Simulation summary

HISS run on V_O + N near the interface of a-SiO2 on a-InGaZnO4, distance from interface 1 into the amorphous InGaZnO4: 0.8 Å (remark: one site in one model; a metastable level in HSE06; the glass itself may hold the carrier; includes a wider rearrangement of the stack; an unsure charge correction; the same calculation in HSE06 missed its lab check) finished: ε(+5/+4) − E_VBM, a-InGaZnO4 = 3.34 eV
HISS run on N on O's site with added H near the interface of amorphous Al2O3 on amorphous InGaZnO4, 0.6 Å into the amorphous InGaZnO4 from interface 2 (remark: one site in one model; a metastable level in HSE06; the passivant doesn't stay bonded at the defect; includes a wider rearrangement of the stack; an unsure charge correction; the same calculation in HSE06 missed its lab check) finished: ε(+6/+5) − E_VBM, a-InGaZnO4 = 2.39 eV, ε(+5/+4) − E_VBM, a-InGaZnO4 = 1.85 eV, ε(+3/+2) − E_VBM, a-InGaZnO4 = 1.38 eV